Simulation summary

With r2SCAN, we obtain for K$_3$AuS$_2$ (R32) (remark: without LO-TO splitting) an ω$_{max}$(Γ) of 344 1/cm. With vdW-DF2, we obtain for LaIr$_2$Zn$_2$ (I4/mmm) (remark: without LO-TO splitting) an ω$_{max}$(Γ) of 174 1/cm. Calculations on AgPS$_2$ (P4mm) with PBEsol (remark: without LO-TO splitting) yield an ω$_{max}$(Γ) of 485 1/cm. With HSE06+D3(BJ), we obtain for C4H9Cl2F3O3PSeSb (P21/c) (remark: without LO-TO splitting) an ω$_{max}$(Γ) of 3192 1/cm. Calculations on HfTa$_3$O$_6$ (R$\bar{3}$) with PET-OMat-S (machine-learned potential) (remark: without LO-TO splitting) yield an ω$_{max}$(Γ) of 773 1/cm. Calculations on orthorhombic Al2 Au4 Ga1 In1 S8 (Amm2, #38) with PET-OMat-S+D3(BJ) (machine-learned potential) (remark: without LO-TO splitting) yield an ω$_{max}$(Γ) of 443 1/cm. Calculations on Hf$_2$NbGa (Cmcm) with PBEsol (remark: without LO-TO splitting) yield an ω$_{max}$(Γ) of 201 1/cm. With SevenNet-l3i5 (machine-learned potential), we obtain for CaMg2Ru (Cmcm) (remark: without LO-TO splitting) an ω$_{max}$(Γ) of 275 1/cm.